Computed values

AM05 gives a substitutional silicon impurity at the tin site (SiSn) in Mg$_{2}$Sn$_{2}$GeO$_{8}$ (space group C2/m) (1 in every 4 substituted) (remark: doubtful: it includes the strain energy of another functional's geometry) a substitution energy of -3.16 eV.